We ran r2SCAN molecular dynamics on the recoil ejection of HfCl2 from the surface of reconstruction of clean monoclinic HfO$_2$(001) in which 2 Cl were then put in place of O at 5.7 per nm² (kick along the outward normal to the group HfCl2 as a whole, which has 1 Hf-O and 2 Hf-Cl bonds to the surface and whose Hf lies 1.98 Å below the highest atom, 1.06 nm² cell at 0 K, one trajectory after a recoil of 3.963 eV, the departing fragment being the kicked atoms with any ligands that hung on them, less any that have broken away) (remark: may be off, as the trajectory didn't conserve energy well) and found that its perpendicular kinetic energy of the ejecting fragment, t = 596.02 fs is 0.29 eV, its perpendicular kinetic energy of the ejecting fragment, t = 749.02 fs is 0.06 eV and its perpendicular kinetic energy of the ejecting fragment, t = 887.02 fs is 0.25 eV.